Computed values

r²SCAN on HSE06 geometries predicts that the Ru(Zr) defect in monoclinic zirconium(IV) oxide (P2₁/c) (charge -1, spin 1/2, about C1 symmetry, nucleus: Ru with 6 O at 1.99 to 2.23 Å, part of the defect and with the most spin) has a spin density integrated over the atom's Voronoi cell of 0.847 electrons.
PBE0-D3(BJ)/SMD//B3LYP-D4 with no outer waters and a literature proton hydration energy gives the reaction [Ti(C₆H₇O₇)(OH)(H₂O)₃]²⁺ ⇌ [Ti(C₆H₆O₇)(OH)(H₂O)₂]⁺ + H₂O + H⁺ in aqueous solution (ligand, in any protonation state: citrate) (remark: the same calculation in ωB97M-V/SMD missed its lab check; the method's mean absolute error on like measurements is 4.1 log units) a pKa (25 °C) of -8.2.
RPBE predicts that In/Ni(100) (single adatom) has a dTS(ad–Ni), shortest, lowest-barrier hop of 2.64 Å, a height above the topmost atom of the clean surface at the saddle point of the lowest-barrier hop of 2.29 Å, a Bader partial charge at the lowest-barrier hop's transition state of 0.38 e and a magnitude of the adatom's Hirshfeld magnetic moment (spin only) at the easiest hop's transition state of 0.11 Bohr magnetons.
GGA-PBEsol predicts that the band of the bend of NH bonded to two Si (one mode per cell) at the reacting site after the step N-H* + N-HfCl3* → (N)2HfCl2* + HCl (earlier: HfCl4 binds at N-H and loses Cl as HCl) on β-Si3N4(0001) with 6.0 NH2 and 6.0 NH per nm² (1.5 nm² cell) (remark: not checked against measurements; another conformer than in r2SCAN+rVV10; the product may have lower forms) has an out-of-plane IR intensity per cell of 6.3 km/mol.
r²SCAN gives an O atom (bonded to 1 In and 2 Ga; 3.76 Å from the defect) at an O vacancy holding one H (charge +1; as H on metal; the missing O was bonded to 1 In, 2 Ga and 1 Zn; nearest metals Ga at 1.8 Å, Zn at 2.2 Å, In at 2.4 Å, Ga at 3.1 Å and Zn at 3.5 Å) in amorphous phase of In-Ga-Zn-O with 2:3:1 cation stoichiometry (remark: such values missed their lab check; a learned potential made the glass; includes a lasting rearrangement of the glass) a NQCC C_Q for ¹⁷O of 3.44 MHz and an asymmetry parameter of the nuclear quadrupole interaction of 0.88.
PW6B95-D3(BJ)//ωB97X-D3(BJ) gives the gas-phase protolysis Ta(CH3)2Cl2I + HI → Ta(CH3)Cl2I2 + CH4 (remark: the same calculation in ωB97M-V missed its lab check on transition metals' reaction enthalpies) a ΔH_rxn at 298 K of -135.2 kJ mol⁻¹.
r²SCAN predicts that an In atom (bonded to 5 O; 3.12 Å from the defect) at an O vacancy holding one H (charge -1; as H on metal; the missing O was bonded to 2 In and 2 Zn; nearest metals In at 1.9 Å, Zn at 2.1 Å, Zn at 2.1 Å, In at 2.2 Å and Zn at 3.5 Å) in amorphous In-Zn oxide (In:Zn = 1:2) (remark: such values missed their lab check, which had only other elements; a learned potential made the glass; it may ionize in a larger cell; metals trap two of the electrons, and in HSE06 such forms are almost never as stable as charge +1) has a C_Q(¹¹⁵In) of 136 MHz and an asymmetry parameter of the nuclear quadrupole interaction of 0.19.
r²SCAN+rVV10 on r²SCAN geometries predicts that an extra Ge atom in hydrogenated amorphous carbon (a-C:H) with 36% H (charge +1, Fermi level at mid-gap, mean over cells' lowest sites) (remark: not checked against measurements; the glass is a bond-switching model; charge or spin leaves the guest in some cells; the glass settled further in some cells) has a formation energy in the Ge-rich limit (bulk Ge reference) of 3.33 eV and an insertion energy relative to an isolated Ge atom of -0.73 eV.
GGA-PBEsol predicts that W/Hf(0001) (single adatom) (remark: functionals disagree on its spin) has a dTS(ad–Hf), shortest, lowest-barrier hop of 2.53 Å, a height above the topmost atom of the clean surface at the saddle point of the lowest-barrier hop of 1.78 Å and a magnitude of the adatom's Hirshfeld magnetic moment (spin only) at the easiest hop's transition state of 0.91 Bohr magnetons.
rev-vdW-DF2 gives Ni(CH2CHCH2)2 adsorbed on Ni-terminated δ-Ni2Si(100) (axes b < a < c) precovered with 8.6 SiCl per nm² (1.05 nm² cell) (remark: the layer has a lower arrangement that the search missed) a net Bader charge of the adsorbate of 0.15 e, an adsorption-induced work function change of -0.60 eV and a maximum harmonic vibrational wavenumber of the adsorbate of 3117 cm^-1.
r²SCAN predicts that an O atom (bonded to 4 Ga; 2.79 Å from the defect) at an O vacancy holding one H (charge +1; as H on metal; the missing O was bonded to 2 Ga and 1 Zn; nearest metals Ga at 1.7 Å, Zn at 3.0 Å, Ga at 3.0 Å, Ga at 3.2 Å and Ga at 3.5 Å) in amorphous Ga-Zn oxide (Ga:Zn = 2:1) (remark: such values missed their lab check; a learned potential made the glass; includes a lasting rearrangement of the glass) has a NQCC C_Q for ¹⁷O of 3.42 MHz and an asymmetry parameter of the nuclear quadrupole interaction of 0.30.
RPBE on r²SCAN geometries predicts that Cr in solid solution in vanadium(III) nitride (P6̄m2) (chemical-potential range limited by precipitation of the pure elements or by vacancies forming spontaneously, without other compounds as competing phases) (remark: the same calculation in r2SCAN missed its lab check) has an activation energy for V-vacancy-mediated diffusion at equilibrium under V-rich conditions, referenced to the most stable site of 6.59 eV and an equilibrium activation energy for diffusion by the V vacancy mechanism, relative to its most stable site (N-rich limit) of 4.65 eV.
RPBE//rev-vdW-DF2 predicts that the reaction OC(O)CHC(O)O* + O* → OC(O)CC(O)O* + OH* on Pt(111) (remark: not checked against measurements) has a ΔEr (each adsorbed species calculated separately) of -0.14 eV.
ωB97X-D3(BJ) gives gaseous TeMe(NEt2) (name: (diethylamido)(methyl)tellurium) a Hirshfeld charge on Te of 0.17 e, a q_Hirshfeld(CH₃) of -0.04 e and a Hirshfeld charge on the NEt2 ligand of -0.13 e.
rev-vdW-DF2//r²SCAN+rVV10 predicts that the etch reaction CrF3(s) + H(Me2amd)(g) → CrF2(Me2amd)(g) + HF(g) (Me2amd = N,N'-dimethylacetamidinate) of crystalline CrF₃ (R-3c) (remark: only r2SCAN+rVV10 has a lab check's verdict) has an overall reaction energy per removed atom of 2.51 eV.
RPBE gives the Ta(W)-N(S) complex in 2H-tungsten(IV) sulfide (P6₃/mmc) (2H polytype, at the measured lattice, charge -1, Cs symmetry, local vibrational mode: the 3rd highest of 4) a wave number within the harmonic approximation of 558 cm^-1.
optB88-vdW//rev-vdW-DF2 gives surface-bound Al(N(CH₃)₂) on RuAl (110), Al/Ru-terminated (remark: the same calculation in rev-vdW-DF2 missed its lab check) a formation energy (reference phases: Al(s), CH₄(g), NH₃(g), H₂(g)) of -0.12 eV.
rev-vdW-DF2 predicts that SiF₃ on Ru/Si-terminated RuSi(110) (CsCl type) with 3.1 Cl/nm² precoverage (0.97 nm² surface supercell) (remark: this method missed its lab check on clean surfaces) has a ΔEf (vs. HF(g), SiH₄(g), H₂(g)) of -4.91 eV and a coverage-induced change in adsorption energy from the clean surface (positive if weaker) of -0.07 eV.
r²SCAN+rVV10//rev-vdW-DF2 gives the reaction SiH3N(CH3)2* → SiH2N(CH3)2* + H* on Si-terminated C54-TiSi2(111) precovered with 3.7 N(CH3)2 per nm² (1.36 nm² cell) (remark: the same calculation in rev-vdW-DF2 missed its lab check on clean surfaces' barriers; an adsorbed state may be short-lived; it may split as it lands; the layer rearranges into a higher form than its reference, and a lower one may exist) a reaction barrier measured from the adsorbed reactant of 0.58 eV.
optB88-vdW on rev-vdW-DF2 geometries gives an ordered monolayer of the thiol C12H26S (R-SH → RS* + ½ H2, R = dodecyl) on clean Pd(111) single-crystal surface (4.36 × 10¹⁴ molecules/cm², 2 per cell) (remark: not checked against measurements; r2SCAN+rVV10's magnetism here may be an artefact) a monolayer formation energy per molecule from the uncoated substrate and the vapor (negative values favorable) of -2.88 eV.
r²SCAN on r²SCAN+rVV10 geometries predicts that a C atom (in C9H23HfN3; bonded to 2 H, N and C; one of 2 alike) of the adsorbed product of the step O-Hf(NEtMe)3* + O → O-Hf(NEtMe)2(NMeCHMe)* + OH (earlier: Hf(NEtMe)4 binds at O-H and loses NEtMe as HNEtMe) on hydroxylated monoclinic HfO2(-111), with 2.3 terminal OH and 2.3 bridging OH per nm² (coverage 0.76 per nm²) (remark: the product may have lower forms) has a Q_Bader of C (ground state) of 0.39 e, a Q_Bader of C (final state, incl. core-hole charge) of -0.77 e, a Bader electron gain ΔN of the adsorbate in response to core ionization (overestimates the transferred charge) of 0.15 and a max–min spread in initial-state C 1s chemical shifts among like atoms of 0.20 eV.
r²SCAN ΔSCF on r²SCAN+rVV10 geometries predicts that a C atom (in C2H5Ga; bonded to 2 H, C and Ga) of the adsorbed product of the step O-H* + O-GaEt2* → (O)2GaEt* + C2H6 (earlier: GaEt3 binds at O-H and loses Et as C2H6) on hydroxylated rutile SnO₂(110) (OH_t 4.7 nm⁻², OH_br 4.7 nm⁻²) (θ = 0.78 nm⁻²) (remark: its lab check passed, but had no case like this; the product may have lower forms) has a binding energy Eb of the carbon 1s level with respect to the vacuum level of the surface without adsorbates (calibrated to one measured line) of 289.09 eV.
PBEsol ΔSCF on r²SCAN+rVV10 geometries predicts that a C atom (in C3H9Si; bonded to 3 H and Si; one of 3 alike) of the adsorbed product of the step SiMe3(NMe2) → SiMe3* + NMe2* on bare anatase TiO2(101) (coverage 0.86 per nm²) (remark: not checked against measurements; the product may have lower forms) has a C 1s binding energy shift vs. C bound to 3 H and Si in gas-phase DMATMS of -0.19 eV.
r²SCAN on r²SCAN+rVV10 geometries predicts that one H2O molecule in amorphous phase of MgSiO₃ (most favorable site in one cell, center to nearest glass atom 2.45 Å before insertion, shortest contact after insertion 1.81 Å for H–O) (remark: not checked against measurements; a learned potential made the glass; bonds of the glass change; for the intact gas, which may also react with the glass) has an incorporation energy relative to the isolated gas species (negative if bound) of -1.34 eV.
LDA on rescaled PBEsol geometries gives the cobalt disilicide (597) surface (CaF2 type, unreconstructed, vicinal of (111), intact Si-Co-Si terrace layer, 2nd lowest-energy edge (PBEsol, midpoint μ), min. CN = 5 at Si, stoichiometric) (remark: not checked against measurements) a WF of 5.1 eV.
r²SCAN gives a Zn atom (with a share of the trapped electrons; neighbours O at 1.94, 1.94 and 2.29 Å; nearest metal In at 2.72 Å; 2.82 Å from the defect) at an O vacancy holding one H (charge -1; as H on metal; the missing O was bonded to 4 In; nearest metals In at 1.7 Å, In at 2.4 Å, In at 2.5 Å, In at 2.5 Å and Zn at 2.8 Å) in amorphous In-Zn mixed oxide with a molar In-to-Zn ratio of 2:1 (remark: a learned potential made the glass; it may ionize in a larger cell; metals trap two of the electrons, and in HSE06 such forms are almost never as stable as charge +1; includes a lasting rearrangement of the glass) an additional s electron count in the atom's sphere compared with its defect-free value of 0.08.
harmonic transition-state theory on r²SCAN+rVV10//rev-vdW-DF2 predicts that the reaction HCOOH* → CHOH* + O* on Rh(111) precovered with 3.0 PF3 per nm² (1.01 nm² cell) (remark: the same calculation in rev-vdW-DF2 missed its lab check on clean surfaces' barriers; an adsorbed state may be short-lived; the barrier may be too high, as the path starts above the reactants' lowest state; the slab's lower magnetic state isn't used) has a log₁₀(k_−1/s⁻¹), reverse step, per site with θ = 1 for each reacting adsorbate, T = 300 °C of 5.1.
binary-encounter-Bethe (BEB) theory on Hartree-Fock orbitals with an ωB97M-V threshold gives gaseous NbF5(py) (name: pentafluoro(pyridine)niobium) (remark: not checked against measurements) a maximum of the total ionization cross section σ_ion(E) for electron collisions of 18.0 Å² and an electron impact energy at maximum σ_ion of 102 eV.
LAK on r²SCAN geometries gives a Ga atom (neighbours O at 1.83, 1.84 and 1.94 Å; H at 1.54 Å; nearest metal Ga at 2.91 Å; 1.54 Å from the defect) at interstitial H (charge -1; as H on metal; nearest metals Ga at 1.5 Å, Ga at 2.6 Å, Ga at 3.4 Å, Ga at 3.4 Å and Ga at 3.5 Å) in Ga₂O₃ (amorphous) (remark: such values missed their lab check; a learned potential made the glass; usually not the lowest form at this charge) a quadrupole interaction constant C_Q of the ⁷¹Ga nucleus of -25.1 MHz and an asymmetry parameter of the nuclear quadrupole interaction of 0.77.
rev-vdW-DF2 gives inward diffusion of H at the Si-terminated MnP-type RhSi(011) surface (lattice setting b < a < c, most weakly held atom of the H overlayer at 10.1 × 10¹⁴ atoms/cm² (8 per cell), the remaining atoms left on the surface, initial state the most stable surface site, final state the most stable site at depth ≤ 2.15 Å) (remark: not checked against measurements) a ZPE-uncorrected overall barrier of 1.04 eV, a zero-point energy (ZPE) contribution to the activation barrier of 0.02 eV and a kinetic prefactor (300 °C) of 5.7e+12 s⁻¹.
HSE gives As on N's site next to Sc on Ga's site in wurtzite GaN (P63mc) (charge +2, spin 1, about Cs symmetry, nucleus: Sc with 4 N at 2.04 to 2.26 Å, 1 As at 2.52 Å and 3 Ga at 2.73 Å, part of the defect, 2.52 Å from the atom with the most spin) (remark: not checked against measurements) a CQ(⁴⁵Sc) of -17.8 MHz and a nuclear quadrupole coupling asymmetry η of 0.22.
HSE gives Si_Hf point defect close to the interface of amorphous HfO₂ on amorphous InGaZn₄O₇ (at a depth of 2.5 Å in amorphous HfO₂ from interface 1, 7-fold coordinated by O) (remark: one site in one model; this method missed its lab check) a 17O isotropic hyperfine interaction at the main spin-bearing atom, charge state +1 of -54.9 MHz.